First-principles data

Compound, Space group, System, Functional, Result
Y8SiAs4S3, R-3m, -, optB88-vdW, D(E) averaged from about 0.4 eV below to about 0.4 eV above E_F 0.240 states/eV per atom
Ta2NbSb, "P42/mmc, #131", "neutral vacancy on the Sb sublattice (VSb), 32 atoms/cell", hybrid DFT (HSE06), D(E) averaged from about 0.4 eV below to about 0.4 eV above E_F 0.616 states/eV per atom
ScAuIn, "P-62m, #189", "neutral vacancy on the Sc sublattice (VSc), 27 atoms/cell", HSE12, D(E) averaged from about 0.4 eV below to about 0.4 eV above E_F 0.307 states/eV per atom
Pt16Au2Ag9, Imm2, close pair, DFT (r2SCAN), D(E) averaged from about 0.4 eV below to about 0.4 eV above E_F 0.862 states/eV per atom; pair interaction energy E_int (negative values indicate attraction) -0.020 eV